DFT results

- PbCl2-type BaBrCl in Pnma: r²SCAN+rVV10 elastic constant (C44) 2.2 GPa, elastic constant (C55) 4.9 GPa, elastic constant (C66) 16.1 GPa
- La2Ir5Ga2 in R-3m: r2SCAN elastic constant (C11) 300 GPa, elastic constant (C12) 116 GPa, elastic constant (C13) 130 GPa, elastic constant (C33) 310 GPa, elastic constant (C44) 67.6 GPa, elastic constant (C14) 8.8 GPa
- GeNiRh4Zn2 in #123: r2SCAN elastic constant (C11) 351 GPa, elastic constant (C12) 126 GPa, elastic constant (C13) 166 GPa, elastic constant (C33) 305 GPa, elastic constant (C44) 111 GPa, elastic constant (C66) 64.8 GPa
- AuNTi2 in #63: r2SCAN elastic constant (C11) 341 GPa, elastic constant (C12) 83.5 GPa, elastic constant (C13) 126 GPa, elastic constant (C22) 279 GPa, elastic constant (C23) 176 GPa, elastic constant (C33) 332 GPa
- Ba2F6V in #14: r²SCAN+U elastic constant (C11) 40.7 GPa, elastic constant (C12) 33.3 GPa, elastic constant (C13) 25.6 GPa, elastic constant (C22) 84.3 GPa, elastic constant (C23) 45.5 GPa, elastic constant (C33) 72.4 GPa
- C10H7F2MnO2 in #2: r²SCAN+rVV10 elastic constant (C44) 5.9 GPa, elastic constant (C55) 6.6 GPa, elastic constant (C66) 6.6 GPa, elastic constant (C14) -0.7 GPa, elastic constant (C15) 0.9 GPa, elastic constant (C16) 0.4 GPa
- Ho2O5Si in #14: r2SCAN elastic constant (C44) 66.9 GPa, elastic constant (C55) 54.9 GPa, elastic constant (C66) 71.0 GPa, elastic constant (C15) -14.1 GPa, elastic constant (C25) 5.9 GPa, elastic constant (C35) -18.0 GPa
- Pd8GeAs2 in C2/m: r2SCAN elastic constant (C44) 36.2 GPa, elastic constant (C55) 21.2 GPa, elastic constant (C66) 35.2 GPa, elastic constant (C15) -11.8 GPa, elastic constant (C25) 8.4 GPa, elastic constant (C35) 12.5 GPa
- VMnNiPt in Pmmm: r2SCAN elastic constant (C44) 138 GPa, elastic constant (C55) 147 GPa, elastic constant (C66) 153 GPa
- double perovskite CrLa2MnO6: r²SCAN+U (remark: elastically unstable) elastic constant (C44) 89.9 GPa, elastic constant (C55) 92.9 GPa, elastic constant (C66) -69.8 GPa, elastic constant (C15) -13.4 GPa, elastic constant (C25) 3.6 GPa, elastic constant (C35) 0.6 GPa
- Ba4Ga3Pt2 in #12: r2SCAN elastic constant (C44) 15.5 GPa, elastic constant (C55) 17.9 GPa, elastic constant (C66) 18.0 GPa, elastic constant (C15) -0.3 GPa, elastic constant (C25) -4.8 GPa, elastic constant (C35) 7.4 GPa
- Ti3NbC in C2/m: r2SCAN elastic constant (C44) 54.6 GPa, elastic constant (C55) 68.7 GPa, elastic constant (C66) 60.2 GPa, elastic constant (C15) -18.4 GPa, elastic constant (C25) -4.8 GPa, elastic constant (C35) 16.5 GPa
- MgPtZn3 in P21/m: r2SCAN elastic constant (C44) 38.5 GPa, elastic constant (C55) 38.7 GPa, elastic constant (C66) 50.4 GPa, elastic constant (C15) -0.2 GPa, elastic constant (C25) -8.3 GPa, elastic constant (C35) 19.8 GPa
- CCsN5O2 in #15: r2SCAN elastic constant (C44) 6.3 GPa, elastic constant (C55) 7.9 GPa, elastic constant (C66) 12.5 GPa, elastic constant (C15) -1.7 GPa, elastic constant (C25) 4.7 GPa, elastic constant (C35) -2.3 GPa
- Co3P2Sc in #12: r2SCAN elastic constant (C46) -2.5 GPa
- Au5ZnSn in P4/mmm: r2SCAN (remark: elastically unstable) elastic constant (C11) 133 GPa, elastic constant (C12) 87.4 GPa, elastic constant (C13) 104 GPa, elastic constant (C33) 123 GPa, elastic constant (C44) 6.6 GPa, elastic constant (C66) -14.0 GPa
- Ag2Ca4Ge in #166: r2SCAN elastic constant (C11) 63.1 GPa, elastic constant (C12) 23.4 GPa, elastic constant (C13) 20.2 GPa, elastic constant (C33) 57.1 GPa, elastic constant (C44) 22.7 GPa, elastic constant (C14) 3.4 GPa
- Ca4Ti3SnSi4O20 in P-1: r2SCAN elastic constant (C44) 80.2 GPa, elastic constant (C55) 72.1 GPa, elastic constant (C66) 87.8 GPa, elastic constant (C14) 3.0 GPa, elastic constant (C15) -36.9 GPa, elastic constant (C16) -44.7 GPa
- PPdS4 in #2: r²SCAN+rVV10 elastic constant (C45) -6.9 GPa, elastic constant (C46) 9.1 GPa, elastic constant (C56) -4.5 GPa
- F8NiPt2 in #12: r²SCAN+U elastic constant (C44) 10.3 GPa, elastic constant (C55) 12.7 GPa, elastic constant (C66) 20.1 GPa, elastic constant (C15) -20.4 GPa, elastic constant (C25) 1.7 GPa, elastic constant (C35) -8.6 GPa
- Au3La in #194: r2SCAN elastic constant (C11) 97.7 GPa, elastic constant (C12) 60.4 GPa, elastic constant (C13) 89.5 GPa, elastic constant (C33) 154 GPa, elastic constant (C44) 36.5 GPa
- CuSbSe2 in #6: r²SCAN+rVV10 elastic constant (C44) 21.6 GPa, elastic constant (C55) 14.0 GPa, elastic constant (C66) 27.2 GPa, elastic constant (C15) 7.9 GPa, elastic constant (C25) 13.7 GPa, elastic constant (C35) 16.9 GPa
- HfNbMo6 in Amm2: r2SCAN elastic constant (C11) 352 GPa, elastic constant (C12) 150 GPa, elastic constant (C13) 204 GPa, elastic constant (C22) 401 GPa, elastic constant (C23) 144 GPa, elastic constant (C33) 351 GPa
- MgZrSb in I4/mmm: r2SCAN elastic constant (C11) 105 GPa, elastic constant (C12) 51.7 GPa, elastic constant (C13) 46.4 GPa, elastic constant (C33) 152 GPa, elastic constant (C44) 35.6 GPa, elastic constant (C66) 58.0 GPa